HSE06 on r2SCAN+rVV10 geometries run on free-standing (-111) slab of monoclinic (P21/c) HfO2 with 4 cation layers, bare (remark: not checked against measurements; the k-mesh can miss a band edge) finished: χ (bulk CBM, two-surface average) = 2.32 eV